Calculated properties

Crystal, Case, Functional, Remark, Result
wurtzite gallium(III) nitride, "phosphorus atom occupying a nitrogen lattice site adjacent to a germanium atom occupying a gallium lattice site, charge +1, atom: N with 1 Ge at 1.88 Å and 3 Ga at 1.96 to 2.00 Å, 1.9 Å from the defect", HSE06 ΔSCF on r2SCAN geometries, such values missed their lab check, N 1s XPS chemical shift relative to the defect-free host 0.92 eV
SiO2 on polar GaN surfaces, N atom (bonded to 4 Ga at 1.89 to 2.05 Å; 4.7 Å from the defect's centre; 1.2 Å into the GaN from the interface at the N face (000-1) of GaN) at an N vacancy (charge +3; 5.9 Å into the GaN from the interface at the N face (000-1) of GaN) in a stack, PBEsol ΔSCF on HSE06 geometries, atoms' shifts narrowly missed their lab check; one small model of the interface; not converged with the cell's size, EB(N 1s) − ⟨EB⟩(N 1s inside defect-free GaN) 0.38 eV; N 1s initial-state shift with respect to the average binding energy in the interior of the GaN without the defect 0.23 eV
hydroxylated m-ZrO2(-111) slab with 4.5 bridge-bonded OH per nm² of surface, "N atom (in C6H18HfN3; bonded to 2 C and Hf, and to Zr of the surface; one of 2 alike) of the adsorbed product of the step O-H* + Hf(NMe2)4 → O-Hf(NMe2)3* + HNMe2, coverage 0.75 per nm²", r2SCAN ΔSCF on r2SCAN+rVV10 geometries, not checked against measurements; the product may have lower forms, N 1s XPS chemical shift vs. N bonded to 2 C and one Hf in gaseous tetrakis(dimethylamido)hafnium -0.31 eV; initial-state N 1s CLS vs N bonded to 2 C and Hf in Hf(NMe2)4(g) 0.77 eV; final-state relaxation part of the N 1s chemical shift relative to N bonded to 2 C and one Hf in an isolated Hf(NMe2)4 molecule -1.08 eV
Si3N4/GaN(1-100) stack, N atom (bonded to 3 Si at 1.72 to 1.80 Å; 1.1 Å into the amorphous Si3N4 from the interface) in a stack, HSE06 ΔSCF, atoms' shifts narrowly missed their lab check; one small model of the interface; includes this model's interface dipole, N 1s binding energy shift relative to the average inside the GaN layer -0.84 eV
"hydroxylated monoclinic HfO2(-111) surface (2.3 terminal OH/nm², 2.3 bridging OH/nm²)", "N atom (bonded to 2 H and N; accepting an H bond from O, donating an H bond to O) of intact adsorbed N2H4, coverage 0.76 per nm²", PBEsol ΔSCF on r2SCAN+rVV10 geometries, not checked against measurements, N 1s binding energy shift relative to N bonded to 2 H and N in gas-phase N2H4 -0.43 eV
adsorbate-free wurtzite-type ZnO(10-10), "N atom (in C3H8N; bonded to 2 C, and to 2 Zn of the surface) of the adsorbed product of the step Hf(NEtMe)4 → Hf(NEtMe)3* + NEtMe*, coverage 0.75 per nm²", HSE06 ΔSCF on r2SCAN+rVV10 geometries, not checked against measurements; the product may have lower forms, ΔBE(N 1s) relative to N bonded to 2 C and 1 Hf in Hf(NEtMe)4(g) 0.03 eV
pseudomorphic Al0.25Ga0.75N on GaN(0001), N atom (bonded to 1 Al at 1.90 Å and 3 Ga at 1.95 Å; 0.9 Å into the GaN from the interface at the N face (000-1) of GaN) in a stack, r2SCAN ΔSCF on HSE06 geometries, atoms' shifts narrowly missed their lab check; one small model of the interface; the alloy is an ordered stand-in, N 1s binding energy shift relative to the average inside the GaN layer -0.11 eV
clean Mo(110) surface, "N atom (in C2H6N; bonded to 2 C, and to 2 Mo of the surface) of the adsorbed product of the step Ta(NMe2)5 → Ta(NMe2)4* + NMe2*, coverage 0.89 per nm²", PBEsol ΔSCF on r2SCAN+rVV10 geometries, not checked against measurements; the product may have lower forms, "ΔEB(N 1s) relative to the site-averaged EB of N bound to 2 C and Ta in PDMAT vapor, after adding the adsorbate-free surface's work function 0.49 eV"
clean NiAl(110) surface, "N atom (bonded to 2 C and Ti; one of 2 alike) of intact adsorbed Ti(NMe2)4, coverage 1.08 per nm²", PBEsol ΔSCF on r2SCAN+rVV10 geometries, not checked against measurements; the hole is probably overscreened in this small cell, N 1s binding energy shift with respect to N bound to 2 C and one Ti in gas-phase TDMAT (work function of the adsorbate-free surface added) 0.20 eV
amorphous SiO2 with 4.1 OH per nm², "N atom (in C9H24HfN3; bonded to 2 C and Hf; accepting an H bond from O) of the adsorbed product of the step O-H* + Hf(NEtMe)4 → O-Hf(NEtMe)3* + HNEtMe, coverage 0.69 per nm²", PBEsol ΔSCF on r2SCAN+rVV10 geometries, "not checked against measurements; one small patch, and a learned potential made the glass; the surface is metastable, as it has a lower form; the product may have lower forms", ΔBE(N 1s) relative to N bonded to 2 C and 1 Hf in Hf(NEtMe)4(g) 0.86 eV
w-aluminum nitride, "phosphorus atom occupying an aluminum lattice site, charge 0, atom: N with 1 P at 1.78 Å and 3 Al at 1.91 to 1.97 Å, 1.8 Å from the defect", PBEsol ΔSCF on r2SCAN geometries, such values missed their lab check, N 1s XPS chemical shift relative to the defect-free host 0.88 eV
a-Al2O3 between two TaN(001) contacts (4.8 extra O/nm²), N atom (bonded to 1 Al at 1.83 Å and 4 Ta at 2.13 to 2.16 Å; bonded to the added Al; 1.5 Å into the electrode from the electrode's outer plane) at Al on Ta's site (0.3 Å outside the electrode's outer plane) in a stack, PBEsol ΔSCF on r2SCAN geometries, "atoms' shifts narrowly missed their lab check; one small model of the interface; the stack has a lower, rebuilt form", "N 1s BE shift vs. the same atom without the defect -1.06 eV; initial-state part of the defect-induced N 1s BE shift (same atom, with vs. without the defect) -1.22 eV; final-state relaxation contribution to the N 1s BE shift vs. the same atom with no defect 0.16 eV"